First-principles data

We ran HISS on the (100) surface of Zr2N2O (I4/mmm) (10.0 Å film) and found that its ionization potential (IP) is 5.64 eV.
We ran sX-LDA on a (11-20) film of RbBS₂ (with a thickness of about 8 Å) and found that its ionization potential (IP) is 4.66 eV.